DFT results

bare Ru(0001) surface, reaction SiMe2(nBu)(NMe2) → C8H20NSi* + H* (by C-H scission; SiMe2(nBu)(NMe2) = butyl(dimethylamino)dimethylsilane), 1.01 nm² cell by rev-vdW-DF2//r2SCAN+rVV10 (remark: not checked against measurements) → reaction energy (from the separated reactants to the adsorbed products, with the surface annealed) -2.10 eV
second transition state in the aqueous cleavage of the Si-O bond of Si(OSiH3)2(OH)-OSiH3 (a cluster model of SiO2) by NH2OH (by its O), 3 further explicit waters, etchant at 1 mol/L, associative path; at this point: H transfer by B3LYP-D4/C-PCM → Si-O distance (bond to the leaving group) 1.844 Å, magnitude of the imaginary frequency 411 cm-1
VOCl$_{3}$ + AlH$_{3}$ → VH(O)Cl$_{2}$ + AlH$_{2}$Cl (gas-phase ligand exchange) by transition-state theory with Eckart tunneling on ωB97M-V//ωB97X-D3(BJ) (remark: not checked against measurements; in ωB97M-V at 300 °C it's limited by collisions, so only an upper bound; overstated, as the saddle lies below the reactants; the pair may be trapped as a complex) → log10 of the rate constant in cm³ molecule⁻¹ s⁻¹ (100 °C, high-pressure limit) -9.4, log10 of the rate constant in cm³ molecule⁻¹ s⁻¹ (200 °C, high-pressure limit) -9.3, log10 of the rate constant in cm³ molecule⁻¹ s⁻¹ (300 °C, high-pressure limit) -9.5, log10 of the rate constant in cm³ molecule⁻¹ s⁻¹ (400 °C, high-pressure limit) -9.8
gas-phase reaction Zn(NH2)2 → Zn(NH2) + NH2 by a collision-limit estimate on r2SCAN-D4//PBE0-D3(BJ) (remark: not checked against measurements) → log10 of an upper bound on the high-pressure rate constant in s⁻¹ (200 °C) -19.3, log10 of an upper bound on the high-pressure rate constant in s⁻¹ (300 °C) -12.9, log10 of an upper bound on the high-pressure rate constant in s⁻¹ (400 °C) -8.4
OH-terminated SiO$_{2}$(101) (α-cristobalite, single silanols, 4.9 OH nm⁻²), etch step (*NH)2(*O)SiF + HCl(g) → (*NH)2SiClF + *OH (HCl breaking the Si-O back bond; NH in place of two of the site's O neighbours), 1.63 nm² cell by transition-state theory on HSE06-D3(BJ)//r2SCAN+rVV10 (remark: r2SCAN+rVV10 missed its lab check on barriers) → log10 of the rate of crossing the barrier in s⁻¹ (from the gas at 1 Torr, per free site, 25 °C) -24.7, log10 of the rate of crossing the barrier in s⁻¹ (from the gas at 1 Torr, per free site, 250 °C) -13.2, log10 of the rate of crossing the barrier in s⁻¹ (from the gas at 1 Torr, per free site, 600 °C) -7.0, log10 of the rate constant of crossing the barrier in s⁻¹ (from the adsorbed state, 25 °C) -22.6, log10 of the rate constant of crossing the barrier in s⁻¹ (from the adsorbed state, 250 °C) -7.8, log10 of the rate constant of crossing the barrier in s⁻¹ (from the adsorbed state, 600 °C) 0.0
reactant complex of the gas-phase abstraction Ru(chd)(CO)3 + OH → Ru(cyclo[CH2CHCHCHCHCH])(CO)3 + H2O, doublet; chd: 1,3-cyclohexadiene by r2SCAN-D4//ωB97X-D3(BJ) (ωB97X-V for some structures) (remark: not checked against measurements) → enthalpy at 298 K relative to the separated reactants -124.7 kJ/mol
Al-doped wurtzite Ga$_{0.75}$Sc$_{0.25}$N with Al on 33.3% of cation sites, stress-free, one quasi-random Ga20Al16Sc12N48 cell by r2SCAN+rVV10 → effective coordination number of N 3.9, mean bond length of N 1.956 Å
gas-phase dissociation Ru(CO)3(NCMe) → Ru(CO)2(NCMe) + CO, NCMe: acetonitrile by B2GP-PLYP-D3(BJ)//ωB97X-D3(BJ) (remark: not checked against measurements) → bond dissociation energy at 0 K 1.75 eV
gaseous HfCl2(OH)⁺, singlet, cation of: dichloro(hydroxo)hafnium by ωB97X-D3(BJ) → Hf-Cl distance (center to ligand) 2.270 Å, Hf-O distance 1.849 Å, Cl-Hf-Cl angle 112 degrees, Cl-Hf-O angle 112 degrees
pristine Ir(111), C atom (bonded to 2 O and C) of intact adsorbed acetic acid, coverage 0.98 per nm² by RPBE ΔSCF on r2SCAN+rVV10 geometries → core-level C 1s binding energy (from the Fermi level, calibrated to one measured line) 287.48 eV
anatase TiO$_{2}$ (I4$_{1}$/amd), titanium-site vacancy, charge 0, spin 1, about C1 symmetry by DD-PBE0 on HSE06 geometries (remark: the state is in doubt) → net spin on all the O atoms 1.99 electrons, net spin on all the Ti atoms 0.01 electrons
amorphous Ga-Zn oxide (Ga:Zn = 1:2), Ga atom (bonded to 4 O at 1.81 to 1.89 Å) (the higher in coupling of 2 such), defect-free, quenched sample 1 by HSE06 on r2SCAN geometries (remark: such values missed their lab check; a learned potential made the glass) → quadrupole coupling C_Q of ⁷¹Ga 11.8 MHz
gas-phase dissociative ionization e⁻ + Hf(NH2)3(NMe2) → Hf(NH2)2(NMe2)⁺ + NH2 + 2 e⁻ by ωB97M-V//ωB97X-D3(BJ) (remark: not checked against measurements) → thermochemical threshold energy at 0 K 10.19 eV
gaseous GeCl3(NHMe), name: trichloro(methylamino)germane by PBE0-D3(BJ)//ωB97X-D3(BJ) (remark: not checked against measurements) → vertical ionization energy 9.69 eV, adiabatic ionization energy 8.90 eV, adiabatic electron affinity 1.49 eV, anion vertical detachment energy 3.26 eV
Rh (Fm$\bar{3}$m), molybdenum on the rhodium sublattice at the γ$_{us}$ configuration for (111) slip by 1/6[11$\bar{2}$] by DFT (r2SCAN) → Bader charge of Mo (on the site nearest the fault plane) 1.07 e, distance from Mo to its nearest atom (on the site nearest the fault plane) 2.622 Å, Bader charge of Mo (far from the fault) 1.08 e, distance from Mo to its nearest atom (far from the fault) 2.667 Å, relaxation volume (far from the fault) 1.5 Å³
the aqueous cleavage of the Ge-Si bond of Ge(SiH3)2(OH)-SiH3 (a cluster model of SiGe) by water, 3 further explicit waters, in pure water, direct path with no adduct by ωB97M-V/C-PCM//B3LYP-D4 (remark: this method missed its lab check; ωB97M-V's barriers for Ge and SiGe are far above those from measured etch rates) → Gibbs energy barrier at 25 °C (largest rise from the reactants or any minimum reached first) 170.7 kJ/mol, log10 of the Eyring rate per bond in s⁻¹ (25 °C, in pure water) -17.1
c-BAs, ruthenium-for-boron substitution, charge +1, no free-carrier scattering by r2SCAN + T-matrix and Boltzmann transport (remark: this method missed its lab check on dopants that give free carriers) → lattice thermal conductivity at 300 K (1e17 defects/cm³) 1420 W/(m K), lattice thermal conductivity at 300 K (1e18 defects/cm³) 1210 W/(m K), lattice thermal conductivity at 300 K (1e19 defects/cm³) 567 W/(m K), lattice thermal conductivity at 300 K (1e20 defects/cm³) 151 W/(m K), lattice thermal conductivity at 300 K (1e21 defects/cm³) 46.9 W/(m K)
3C-SiC (F-43m) with B on 3.7% of the Si sites (1.8×10²¹ cm⁻³), periodic array of neutral dopants, at the undoped r2SCAN lattice, no spin-orbit coupling by HSE06 on r2SCAN geometries (remark: not checked against measurements) → number of free holes per dopant 1, computed band gap of the undoped host 2.224 eV
amorphous Al2O3 with 7.2 OH per nm², MoO2Cl2 adsorbed on a full inhibitor layer of hexanethiol (bound by HexSH + OH* → C6H13S* + H2O; 4.5 per nm²), 1.11 nm² cell by optB88-vdW//r2SCAN+rVV10 (remark: not checked against measurements; includes a rearrangement of the surface; one patch of a glass that a learned potential made; the slab has a lower form) → molecular adsorption energy (negative if bound) -0.50 eV
amorphous InGaZnO$_{4}$ (a-InGaZnO$_{4}$), O atom (bonded to 1 In and 2 Ga; 4.00 Å from the defect) at an O vacancy holding two H (charge 0; as two H on metals; the missing O was bonded to 2 In and 1 Zn; nearest metals In at 2.0 Å, In at 2.4 Å, Zn at 3.2 Å, Ga at 3.3 Å and Ga at 3.6 Å) by DFT (r2SCAN) (remark: such values missed their lab check; a learned potential made the glass) → quadrupole coupling C_Q of ¹⁷O 5.20 MHz, field-gradient asymmetry η 0.66
HfO$_{2}$ (Pca2$_{1}$), fluorine–vacancy defect pair (F$_{\mathrm{O}}$–V$_{\mathrm{O}}$), in its lowest form at each charge by DD-r2SCAN (remark: not checked against measurements) → relaxation volume (charge -1, Fermi level at the valence band top) 1.1 Å³, relaxation volume (charge -1, Fermi level at the conduction band bottom) -0.7 Å³, slope of the formation energy with tensile biaxial strain in the (001) plane (charge -1, Fermi level at the valence band top) -5 meV/%, slope of the formation energy with tensile strain under uniaxial stress along [100] (charge -1, Fermi level at the valence band top) 22 meV/%
ScAl$_{3}$ (Pm$\bar{3}$m), iodine trapped by the aluminum vacancy, I next to 4 Sc and 8 Al by r2SCAN+rVV10 on rescaled r2SCAN geometries (remark: not checked against measurements; the small cell strains the interstitial, raising its energy) → binding energy of interstitial I to the vacancy (positive if they attract, without zero-point energy) 4.10 eV, binding energy of interstitial I to the vacancy (positive if they attract, with zero-point energy from r2SCAN) 4.10 eV
the aqueous cleavage of the Si-Si bond of Si(OH)3-SiH3 (a cluster model of silicon) by water (helped by NH3), 3 further explicit waters, etchant at 1 mol/L, associative path by LC-ωPBE-D3(BJ)/SMD//B3LYP-D4 (remark: this method missed its lab check; the change with temperature is unreliable) → log10 of the Eyring rate per bond in s⁻¹ (80 °C, 1 mol/L of etchant) 1.4
amorphous Si4O5N2, reaction Si-N + NH3 → Si-NH2 + H-N of one molecule with one Si-N bond, at one 1.71 Å bond picked as typical, with the attacked Si bonded to 4 N, and the leaving N to 3 Si at angles of 113° and 129° to the bond by PBE0-D3(BJ) on r2SCAN+rVV10 geometries (remark: barely checked against measurements; a learned potential made the glass; other bonds change too; probably about 0.2 eV too low, to judge by coupled cluster on molecules; includes the molecule's move from another atom, where it may react more easily; the attacked bond doesn't fully break) → activation barrier (from the molecule's lowest state beside the bond) 1.28 eV
gas-phase ion-pair dissociation e⁻ + SiFClBr$_{2}$ → SiFBr$_{2}$⁺ + Cl⁻ + e⁻ by CCSD(T)//ωB97X-D3(BJ) (remark: not checked against measurements) → thermochemical threshold energy at 0 K 9.05 eV
NbAs (I4$_{1}$md), freestanding 1.13-nm-thick (112)-oriented thin film, 10 atomic layers, unlike faces with the top one Nb-terminated by PBEsol on rescaled r2SCAN geometries (remark: functionals differ widely on its moments) → density of states at the Fermi level 0.664 states/(eV atom)
Al(N(CH$_{3}$)$_{2}$) adsorbate on RhAl(110) with mixed Al/Rh termination by rev-vdW-DF2 (remark: this method missed its lab check) → formation energy (against Al(s), CH4(g), NH3(g) and H2(g)) -0.05 eV
the reaction Mo(cyclo[CCHCHCHCH])* → Mo* + cyclo[CCHCHCHCH]* on Mo(111) by RPBE//rev-vdW-DF2 (remark: the saddle has no imaginary mode on a rigid slab) → activation barrier from the adsorbed reactant 0.78 eV
clean NiAl(110), O atom (bonded to 2 Al and Ni of the surface; one of 3 alike) of reacted O3 (split into 3 × O (on Al and Ni)), coverage 1.08 per nm² by PBEsol ΔSCF on r2SCAN+rVV10 geometries (remark: its lab check passed, but had no case like this; other products may be lower) → core-level O 1s binding energy (from the Fermi level, calibrated to one measured line) 529.79 eV
gas-phase ion-pair dissociation e⁻ + MoOF$_{3}$ → MoOF$_{2}$⁺ + F⁻ + e⁻ by ωB97M-V//ωB97X-D3(BJ) (remark: not checked against measurements) → thermochemical threshold energy at 0 K 10.88 eV
amorphous In-Ga-Zn-O (In:Ga:Zn = 3:1:2), H atom (of a hydroxyl; nearest O at 0.977 and 3.05 Å; its O has Ga at 1.89 Å (which has 4 O), In at 2.13 Å (5 O)) at interstitial H (charge -1; as a hydroxyl; nearest metals Ga at 2.4 Å, In at 2.6 Å, In at 2.7 Å, Zn at 3.3 Å and In at 3.6 Å) by HSE06 on r2SCAN geometries (remark: such values missed their lab check, which had only other elements; a learned potential made the glass; it may ionize in a larger cell; metals trap two of the electrons, and in HSE06 such forms are almost never as stable as charge +1) → quadrupole coupling C_Q of ²H 0.267 MHz, field-gradient asymmetry η 0.10
gas-phase reaction Be(OiPr)2 → Be(OH)(OiPr) + propene by CCSD(T)//PBE0-D3(BJ) (remark: not checked against measurements) → reaction enthalpy at 298 K 52.6 kJ/mol